Calculated properties

LiAuH2S2 (Pm); r²SCAN; volume per atom: 16.4 A^3/atom
Ni₃Ga intermetallic (I4/mmm), -1.5% uniaxial strain along [110]; SOGGA11; volume per atom: 12.3 A^3/atom
Ag₂InSn intermetallic (P2₁/m); GGA-PBEsol; volume per atom: 20.9 A^3/atom
KB2BiO6 (R-3); HSE; volume per atom: 13.5 A^3/atom
HfTi₂CrC₄ (hafnium titanium chromium carbide) (C2/m); MACE-MPA-0 (machine-learned potential); volume per atom: 10.3 A^3/atom
ordered Cd₀.₂Hg₀.₄Zn₀.₄Se (R3m), R3m order with 25% unlike pairs; r²SCAN; volume per atom: 26.6 A^3/atom
HfOSe (P4/nmm), -0.75% biaxial strain in the (110) plane; GGA-PBEsol; volume per atom: 14.1 A^3/atom
KLaSn2O6 (I-42m), +1% biaxial strain in the (001) plane; MACE-MPA-0 (machine-learned potential); volume per atom: 13.8 A^3/atom
Mg₂AuCu₃ intermetallic (R-3m); EAM (force field) (remark: doubtful: it relaxed to a cell whose proportions differ from the given one's by over 8%); volume per atom: 16.1 A^3/atom
MnNi₅P (manganese nickel phosphide) (P4/mmm); MACE-MPA-0 (machine-learned potential); volume per atom: 11.7 A^3/atom
Na₂AgAuTe₂ (sodium silver gold telluride) (Ama2); GGA-PBEsol; volume per atom: 25.9 A^3/atom
SbIr₇ (Fm-3m); HSE; volume per atom: 14.6 A^3/atom